First-principles data

a Si dangling bond (backed by two N and one O) with added S near the interface of SiO2 on Si3N4, 0.7 Å into the amorphous Si3N4 from interface 2 | hybrid DFT (HSE06) (remark: one site in one model; the site was built around H, so may be tight; a lower structure may be missing; not checked against measurements) | passivation energy referenced to crystalline orthorhombic S$_{8}$, negative when exothermic, with E$_{F}$ at mid-gap of amorphous Si$_{3}$N$_{4}$: -0.69 eV | passivation reaction energy (negative if exothermic) from H$_{2}$S, releasing H$_{2}$, Fermi level at mid-gap of amorphous Si$_{3}$N$_{4}$: -0.26 eV